Q: What does HSE06@PBE give for orthorhombic GaCl$_2$ in Pnna, no. 52?
A: The calculated smallest direct gap is 4.586 eV.

Q: What does PBE give for CsCl-type RuAl (+2.4% [110] uniaxial strain, lateral dimensions fixed) (remark: without LO-TO splitting)?
A: The top optical phonon is 310 cm-1.

Task: estimate the CHGNet 0.3.0 (machine-learned potential) result for tetragonal YBaCuCrO$_5$ in P4mm, no. 99.
Answer: elastic constant C44 24.81 GPa, Poisson's ratio (Hill average) 0.319, longitudinal speed of sound in a polycrystal 5.003 km/s, transverse speed of sound in a polycrystal 2.582 km/s and elastic Debye temperature 363.8 K

Task: estimate the HSE06@PBE result for In2GaAlO6 in P-6m2.
Answer: calculated smallest direct gap 3.492 eV